Ga6GeP8Zn (P-42m, no. 111) | r2SCAN | elastic shear modulus 57 GPa | Young modulus 141 GPa
Pnma PdSi(101) on F-43m ZnS(110), fit 2 | r2SCAN+rVV10 with HSE06 band edges (remark: this method failed a lab check: a barrier's change between two metals on one substrate) | electron injection barrier 1.73 eV | hole injection barrier 1.67 eV
I4/mmm Ba4Sb2O(101) on R-3c Al2O3(01-12), fit 2 | r2SCAN+rVV10 | ideal work of separation 1.06 J/m2 | shortest distance across the interface 1.80 Å | interface dipole -1.67 eV
cubic ZrMo2 (100) deposited on monoclinic La2Si2O7 (011) | r2SCAN+rVV10 (remark: this method failed a lab check: work of separation) | ideal work of separation 1.68 J/m2
Fm-3m Al(111) on P63/mmc MoS2(0001) | r2SCAN+rVV10 (remark: this method failed a lab check: work of separation) | ideal work of separation 0.478 J/m2
fluorite ThO2 (110)/cubic SiGe (110) stack, fit 2 | r2SCAN+rVV10 with HSE06 band edges | valence-band offset (ThO2 minus SiGe) -2.76 eV | conduction-band offset (ThO2 minus SiGe) 2.26 eV
junction between PbTiO3 and CaHfO3 on a (001) SrTiO3 substrate | a dielectric-dependent hybrid with spin–orbit coupling (remark: this method failed a lab check: barrier for electrons) | conduction-band offset (CaHfO3 minus PbTiO3) 2.88 eV
tetragonal ZrO2 (100) deposited on rhombohedral CdCN2 (01-12) | r2SCAN+rVV10 | ideal work of separation 1.67 J/m2 | shortest distance across the interface 2.30 Å | interface dipole 0.0599 eV